Calculated properties

compound & theory & Sc-Cl bond length in the first product (bond formed by the reaction) [angstrom] & Mayer bond order between the newly bonded Sc and Cl atoms in the first product & Sc Hirshfeld charge (first product) [e] & r_H–Br (new bond in product 2) [angstrom] & Mayer bond order of the new H-Br bond in the second product \\
\hline
gas-phase reaction ScBr$_2$Cl + HCl → ScBrCl$_2$ + HBr & ωB97X-D3(BJ) & 2.27 & 1.10 & 0.66 & 1.42 & 0.99 \\